1. Al2CuTa (space group I4/mmm, #139): PET-OMat-S (machine-learned potential) lowest optical phonon at the zone centre (negative if imaginary) -71.00 cm⁻¹
2. PbCdSe2 (space group R-3m, #166): WC (remark: doubtful: the gap is so narrow that the bands may be inverted) hole mass (harmonic mean over directions) 0.404 m_e
3. AlCoO3 (space group R-3, #148), at 3 GPa: DFT-PBEsol (remark: doubtful) static permittivity 12
4. Cs3HBr2 (space group P-6m2, #187): PET-MAD-S 1.6 (machine-learned potential) shear modulus (Hill average) 4.16 GPa, Young's modulus (Hill average) 11.05 GPa, elastic constant C11 13.68 GPa, elastic constant C12 7.55 GPa, elastic constant C13 7.46 GPa, elastic constant C33 28.06 GPa